{"compound": "trigonal KNaBr2", "space_group": "P-3m1", "method": "LDA", "remark": "doubtful: it includes the strain energy of another functional's geometry", "formation energy from the elements [eV atom⁻¹]": -1.85}
{"compound": "tetragonal Ba2BiTaO6", "space_group": "P4/mmm", "method": "r2SCAN", "formation energy from the elements [eV atom⁻¹]": -2.60}
{"compound": "B2 TiPt", "space_group": "Pm-3m", "method": "AM05", "formation energy from the elements [eV atom⁻¹]": -0.77}
{"compound": "trigonal InGaAs2", "space_group": "P3m1", "method": "PBE", "remark": "doubtful: it includes the strain energy of another functional's geometry", "formation energy from the elements [eV atom⁻¹]": -0.24}
{"compound": "trigonal In2Al4N3Sb3", "space_group": "P3m1", "method": "rVV10", "formation energy from the elements [eV atom⁻¹]": -0.27}
{"compound": "ThCoGa4", "space_group": "Cmcm", "method": "PET-OMat-S (machine-learned potential)", "formation energy from the elements [eV atom⁻¹]": -0.48}
{"compound": "WReO6", "space_group": "P4/mmm", "method": "PBEsol", "remark": "doubtful: it includes the strain energy of another functional's geometry", "formation energy from the elements [eV atom⁻¹]": -1.94}
{"compound": "orthorhombic Pb5ZrCr4O15", "space_group": "Cmm2", "method": "PBE+U", "formation energy from the elements [eV atom⁻¹]": -1.98}
{"compound": "rhombohedral IrNi", "space_group": "R-3m", "method": "MACE-MPA-0 (machine-learned potential)", "formation energy from the elements [eV atom⁻¹]": 0.03}
{"compound": "CuAlTe2", "space_group": "Amm2", "method": "PBE+D3(BJ)", "formation energy from the elements [eV atom⁻¹]": -0.05}
{"compound": "trigonal Pd2In2Bi", "space_group": "P3m1", "method": "PET-OMat-S (machine-learned potential)", "formation energy from the elements [eV atom⁻¹]": -0.34}
{"compound": "tetragonal Hf3ZrO8", "space_group": "P-4m2", "method": "TPSS", "remark": "doubtful: it includes the strain energy of another functional's geometry", "formation energy from the elements [eV atom⁻¹]": -3.55}
{"compound": "trigonal Co6Ir", "space_group": "P-3m1", "method": "PBEsol", "formation energy from the elements [eV atom⁻¹]": 0.07}
{"compound": "B1-molybdenum mononitride", "method": "PBE+SOC", "formation energy from the elements [eV atom⁻¹]": 0.00, "expt.": "MoN (phase not stated): formation enthalpy = -70 kJ/mol"}
{"compound": "YAl4N5", "space_group": "Immm", "method": "PBE", "formation energy from the elements [eV atom⁻¹]": -1.09}
{"compound": "monoclinic In3GaAs4", "space_group": "Cm", "method": "PBEsol", "formation energy from the elements [eV atom⁻¹]": -0.21}